Simulation summary

| compound | system | functional | remark | coating-induced work function change Δφ from the vacuum level shift under flat-band conditions [eV] |
|---|---|---|---|---|
| bare monoclinic ZrO2(-111) | ordered monolayer of the carboxylic acid C7H5F9O2 (R-COOH → RCOO* + H*, R = 1H,1H,2H,2H-perfluorohexyl, H* on a surface anion), 2.25 molecules per nm², 1 per cell | r2SCAN+rVV10 on rev-vdW-DF2 geometries | this kind of calculation missed its lab check; such changes were mostly too negative | -0.67 |